DFT results

| Compound | Symmetry | System | Functional | Remark | Result |
|---|---|---|---|---|---|
| LiAg3 | P63/mmc, no. 194 | neutral silver self-interstitial, biaxially strained by +3% in the (0001) plane, cell of 24 atoms | DFT-PBEsol | doubtful | electronic density of states near the Fermi level (within about 0.4 eV) 0.245 states/eV per atom |
| Y3SeS2 | Immm, no. 71 | - | DFT-PBEsol | - | electronic density of states near the Fermi level (within about 0.4 eV) 0.438 states/eV per atom; free-carrier plasma energy averaged over all directions 5.840 eV; ρ0λ averaged over transport directions 12.04 10⁻¹⁶ Ω m²; mixing energy relative to YS and YSe in the Fm-3m structure 8.866 meV per atom |
| HfZrTiN3 | P3m1, no. 156 | bismuth at the hafnium position, 1 in every 4 substituted | DFT-PBE | - | electronic density of states near the Fermi level (within about 0.4 eV) 0.337 states/eV per atom |
| MnTe2 | Pa-3 | Bi substituting for Te, 6.25% Bi | revPBE | - | electronic density of states near the Fermi level (within about 0.4 eV) 0.658 states/eV per atom; degree of spin polarisation around EF -12.57 %; total spin magnetic moment of the cell 26.51 Bohr magnetons; largest on-site spin moment 3.557 Bohr magnetons |
| Ga4Al4N4AsP3 | R3m | - | DFT-PBE | - | electronic density of states near the Fermi level (within about 0.4 eV) 0.090 states/eV per atom; mixing energy relative to GaAlNP and GaAlNAs in the R3m structure 3.959 meV per atom |
| RuO2 (ruthenium(IV) oxide) | P42/mnm, no. 136 | - | DFT (LDA) | - | electronic density of states near the Fermi level (within about 0.4 eV) 0.630 states/eV per atom |
| D023 hafnium trialuminide | - | tantalum at the hafnium position, x_Ta = 10% | DFT-PBEsol | - | electronic density of states near the Fermi level (within about 0.4 eV) 0.290 states/eV per atom |
| Cs2CrS2 | Ibam, no. 72 | bromine at the sulfur position, x_Br = 25% | DFT-PBE | doubtful | electronic density of states near the Fermi level (within about 0.4 eV) 0.266 states/eV per atom; degree of spin polarisation around EF 97.62 % |